Calculated properties

Crystal  Space group  Case  Method  Remark  Result
2H-WSe2  P63/mmc  +3.38% shear strain between [11-20] and [1-100]  GFN1-xTB (tight binding)  doubtful  average electron effective mass 0.60 m0
monoclinic Mn2TiTe6  C2/m  -  TM  -  electronic DOS in a window of about ±0.2 eV centered on the Fermi energy 0.487 states/eV per atom; spin polarization near E_F -32.75 %; highest spin moment of any atom 2.831 μ_B
hexagonal InHF2  P63/mmc  -  r2SCAN  -  average volume per atom 18.7 Å^3/atom
monoclinic AlSeF  C2/m  -  rev-vdW-DF2  -  ΔH_f -1.96 eV/atom
Mo3S2Te4  P3m1  on the lattice of Sn3S2Te4  rev-vdW-DF2  -  magnetization M 0.45 μB per atom
YbFe2Ge2  I4/mmm  spins alternating (001) planes  PBEsol+SOC  4f moments left out  magnetization M 0.00 μB per atom
monoclinic NiNb3O8  Cm  -  r2SCAN  -  ΔH_f -2.55 eV/atom
rhombohedral W2VTaC3  R3m  -  PET-OMat-S (machine-learned potential)  -  average volume per atom 11.3 Å^3/atom
ZrSnPt3Se10  P3m1  -  MS-PBEl  doubtful: it includes the strain energy of another functional's geometry  ΔH_f -0.54 eV/atom
trigonal Sn3TiS5Te3  P3m1  -  mBEEF  doubtful: it includes the strain energy of another functional's geometry  ΔH_f -0.43 eV/atom
tetragonal pentaerythritol (C5H12O4)  -  -  DSH  -  calculated smallest direct gap 9.562 eV
LaAg2Sn2  I4/mmm  -  RPA@r²SCAN  -  ΔH_f -0.45 eV/atom
orthorhombic barium thiosilicate (Ba2SiS4)  Ama2  with the lattice vectors of Sr2SiS4  LDA  doubtful  hole effective mass (harmonic mean over directions) 0.686 m0
SrLa2Pd9  R-3m  at 8 GPa  BEEF-vdW  -  calculated band gap E_g 0.00 eV
triclinic InAgMgSe2S  P1  P1-ordered, unlike-pair fraction 50%  MACE-MPA-0 (machine-learned potential)  -  ΔH_f -0.71 eV/atom
hexagonal InHf4MgC2  P-6m2  -  PET-OMat-S (machine-learned potential)  -  ΔH_f -0.64 eV/atom
monoclinic Al5AgW2Nb  C2  (100) plane strained biaxially by +0.5%  r2SCAN  -  maximum distance from Ag to its first-shell neighbors 3.032 Å; strain along the (100) plane normal -0.525 %
rhombohedral AlCu4Ni2  R3m  -  HSE03  -  calculated band gap E_g 0.00 eV
tetragonal InRhFeHf  P-42m  -  SOGGA  -  electronic DOS in a window of about ±0.4 eV centered on the Fermi energy 0.518 states/eV per atom
tetragonal SnNiPt2  P4/mmm  -  PBEsol  without LO-TO splitting  highest optical phonon frequency at Γ 199 cm^-1
hexagonal Al3Ru  P63/mmc  (11-20) plane strained biaxially by +2%  vdW-DF3-opt2  doubtful: the average over energy may be far from the value at the Fermi level itself, and can even change the other way  electronic DOS in a window of about ±0.2 eV centered on the Fermi energy 0.255 states/eV per atom
N3Cl  Cmc21  -  TASK  -  average electron effective mass 2.37 m0
cubic RuMg2H6  Fm-3m  -  HSE06  -  average volume per atom 7.9 Å^3/atom
hexagonal PbZnSi4N2  P-6m2  -  r2SCAN  doubtful: it includes the strain energy of another functional's geometry  ΔH_f 0.21 eV/atom